Simulation summary

Task: estimate the DFT (LDA) result for a (11-20)-oriented CdZn2Se3 surface [P3m1] (8.2 Å thick layer).
Answer: calculated minimum direct band gap 1.522 eV

Task: estimate the TASK result for GaSF [R3m].
Answer: calculated minimum direct band gap 4.966 eV

Task: estimate the DFT-HSE06 result for a (11-20)-oriented ordered Cd0.4Zn0.6S0.6Se0.4 surface [R3m] (6.0 Å thick layer).
Answer: calculated minimum direct band gap 2.842 eV

Q: What does DFT-HSE06 give for ordered In0.5GaAl0.5O3 [C2/c]?
A: The calculated minimum direct band gap is 3.921 eV.

Q: What does DFT-PBEsol give for KO3Br [R3m]?
A: The calculated minimum direct band gap is 3.511 eV.

Q: What does DFT-HSE06 give for the (100) surface of Ag2HgSiSe4 [I-42m] (8.8 Å film)?
A: The calculated minimum direct band gap is 1.014 eV.

Task: estimate the HSEsol result for a (001)-oriented Gd2S3-type yttrium(III) oxide surface (12.8 Å thick layer).
Answer: calculated minimum direct band gap 4.028 eV
Experimentally, bulk Y2O3 (Ia-3) has a band gap of 5.6 eV (approximate value).

Q: What does HISS give for a (100)-oriented K2PtH4 surface [P42/mnm] (8.3 Å thick layer)?
A: The calculated minimum direct band gap is 4.445 eV.